- AlN (wurtzite), Mg content 12.5% and Ti content 12.5% of cation sites, zero stress, one Al36Mg6Ti6N48 SQS supercell, coherent switching path through the planar layered-hexagonal structure: r²SCAN (remark: the same calculation in r2SCAN+rVV10 missed its lab check; real films switch at far lower fields) forward intrinsic coercive field (maximum-slope estimate from the switching path) 18.2 MV/cm, backward intrinsic coercive field (maximum-slope estimate from the switching path) 18.2 MV/cm
- HfB2 (space group P6/mmm), slip by [0001] on (11-20), between atomic planes 1.57 Å apart: r²SCAN (remark: not checked against measurements) γ_usf, relaxed parallel as well as perpendicular to the slip plane 3468 mJ/m², normalized displacement at the GSFE curve maximum, with sideways relaxation also allowed 0.37
- SiH3F* on Si-terminated PtSi(011) (setting with b < a < c): RPBE//rev-vdW-DF2 (remark: the same calculation in rev-vdW-DF2 missed its lab check) energy of adsorption (negative = exothermic) 0.13 eV, energy of formation from HF(g), SiH4(g) and H2(g) -0.84 eV
- amorphous SiO2 surface with an OH density of 4.1 nm⁻², reaction OH* + FC6H4NH2 → C6H5FN* + H2O, lateral cell area 1.45 nm², under 10 Pa of gas: transition-state theory on ωB97M-V//r²SCAN+rVV10 (remark: r2SCAN+rVV10 missed its lab check on sticking probabilities; one patch of a glass that a learned potential made; the slab has a lower form) log10 of the net turnover frequency in s⁻¹ at 150 °C, neglecting competing reactions -7.9, log10 of the net turnover frequency in s⁻¹ at 250 °C, neglecting competing reactions -6.7, log10 of the net turnover frequency in s⁻¹ at 350 °C, neglecting competing reactions -5.8, log10 of the net turnover frequency in s⁻¹ at 450 °C, neglecting competing reactions -5.2
- clean C54-TiSi2(001) surface, reaction HfCl4 → HfCl3* + Cl* at a full inhibitor layer of trimethoxy(propyl)silane (bound by Si(nPr)(OMe)3 → SiC5H13O2* + CH3O*; 1.3 per nm²), 1.57 nm² surface unit cell: r²SCAN+rVV10 (remark: not checked against measurements; the inhibitors move aside, over an unknown barrier; the slab has a lower form) energy change of reaction from isolated reactants to adsorbed products -3.04 eV
- amorphous InGaZnO4 with a low mass density of 4.75 g cm⁻³, Zn atom (neighbours O at 1.96, 1.97, 1.99 and 2.02 Å; nearest metal In at 2.96 Å; 2.57 Å from the defect) at interstitial H (charge +1; as a hydroxyl; nearest metals Zn at 2.6 Å, Zn at 2.6 Å and In at 3.1 Å): HSE06 ΔSCF on r²SCAN geometries (remark: not checked against measurements; a learned potential made the glass; without the cell's charged background, about 0.2 eV higher per unit of positive charge) ΔBE(Zn 2p) relative to the Zn mean in the defect-free film -0.21 eV
- bond scission of adsorbed Ni(CH2CHCH2)2 that gives Ni(CH2CHCH2)* and CH2CHCH2* on the Si-terminated (111) surface of NiSi2: harmonic transition-state theory on RPBE//rev-vdW-DF2 log10 of the rate constant of the forward reaction in s⁻¹ at 200 °C 12.3, log10 of the rate constant of the forward reaction in s⁻¹ at 300 °C 12.5, log10 of the rate constant of the forward reaction in s⁻¹ at 400 °C 12.6, log10 k_b (s⁻¹ per site, unit coverages) at 300 °C 8.2, log10 of the reaction probability per gas-surface collision at 300 °C 0.0
- CaSi2 (space group R-3m), Si vacancy, the 6c Si site whose nearest neighbor is Si at 2.43 Å: LAK + defect scattering theory (remark: not checked against measurements; may not be converged with the cell's size) direction-averaged residual resistivity per atomic percent in the dilute limit 65.9 μΩ cm per at.%